Rh6Au6Co7Ag7O26 in R-3, temperature: 300, grain: 50 by Boltzmann equation in PET-MAD, on a structure that the potential relaxed and DFT didn't => 4-phonon scattering normalised by total scattering for heat-transporting modes at 300 K (phonon Boltzmann equation, MLFF) 9.2 %, phonon MFP at 50% of cumulative κL at 300 K from the Boltzmann transport equation with an MLIP 62.2 nm, κph(300 K) along a from Boltzmann transport with a machine-learned force field 20.28 W/(m·K), lattice contribution to the thermal conductivity along b at 300 K (Boltzmann transport, ML interatomic potential) 20.28 W/(m·K), lattice thermal conductivity along [001] at 300 K obtained by solving the BTE with MLIP force constants 15.63 W/(m·K), mean phonon thermal conductivity κph at 300 K and 50 nm grain size from the Boltzmann transport equation with a machine-learned interatomic potential 8.61 W/(m·K)
Be31ZnO32 in P-43m, temperature: 300 by Boltzmann equation in PET-MAD, on a structure that the potential relaxed and DFT didn't => 4-phonon scattering normalised by total scattering for heat-transporting modes at 300 K (phonon Boltzmann equation, MLFF) 2.6 %, phonon MFP at 50% of cumulative κL at 300 K from the Boltzmann transport equation with an MLIP 53.5 nm, κph(300 K) along a from Boltzmann transport with a machine-learned force field 81.63 W/(m·K), lattice contribution to the thermal conductivity along b at 300 K (Boltzmann transport, ML interatomic potential) 81.63 W/(m·K), lattice thermal conductivity along [001] at 300 K obtained by solving the BTE with MLIP force constants 81.63 W/(m·K)
Sn5TiO12 in Cmmm, temperature: 300 by Boltzmann equation in PET-MAD, on a structure that the potential relaxed and DFT didn't => 4-phonon scattering normalised by total scattering for heat-transporting modes at 300 K (phonon Boltzmann equation, MLFF) 3.0 %, phonon MFP at 50% of cumulative κL at 300 K from the Boltzmann transport equation with an MLIP 56.4 nm, κph(300 K) along a from Boltzmann transport with a machine-learned force field 19.35 W/(m·K), lattice contribution to the thermal conductivity along b at 300 K (Boltzmann transport, ML interatomic potential) 20.81 W/(m·K), lattice thermal conductivity along [001] at 300 K obtained by solving the BTE with MLIP force constants 26.88 W/(m·K)
AlLiSiTe4 in Pm, temperature: 300 by Boltzmann equation in PET-MAD, on a structure that the potential relaxed and DFT didn't => 4-phonon scattering normalised by total scattering for heat-transporting modes at 300 K (phonon Boltzmann equation, MLFF) 9.0 %, phonon MFP at 50% of cumulative κL at 300 K from the Boltzmann transport equation with an MLIP 35.4 nm, κph(300 K) along a from Boltzmann transport with a machine-learned force field 6.35 W/(m·K), lattice contribution to the thermal conductivity along b at 300 K (Boltzmann transport, ML interatomic potential) 10.50 W/(m·K), lattice thermal conductivity along [001] at 300 K obtained by solving the BTE with MLIP force constants 2.99 W/(m·K)